Calculated properties

germanium (Ge), O_i–O_i, at the experimental lattice parameters, charge state 0 by r²SCAN (remark: such values missed their lab check; one k-point can split like atoms by about 0.3 eV) → initial-state Ge 2p core-level binding energy shift relative to the pristine crystal for an atom 1.2 Å from the defect center -0.45 eV, initial-state Ge 2p core-level binding energy shift relative to the pristine crystal for an atom 2.0 Å from the defect center -0.13 eV, initial-state Ge 2p core-level binding energy shift relative to the pristine crystal, averaged over 2 atoms at 3.1 Å from the defect center (lower value of 2 inequivalent site types at that distance) -0.19 eV, Ge 2p BE shift vs. defect-free bulk in the initial-state approximation (single atom 3.1 Å from the defect centre, higher-valued of 2 environments at this distance) -0.06 eV, ΔEB(Ge 2p) relative to the perfect crystal (initial state, mean of 2 atoms 3.4 Å from the defect centre) -0.04 eV, initial-state Ge 2p core-level binding energy shift relative to the pristine crystal for an atom 3.7 Å from the defect center -0.27 eV